DFT results

r²SCAN predicts that Mg4NiO5 (space group I4/m) has an enthalpy of formation of -2.62 eV per atom.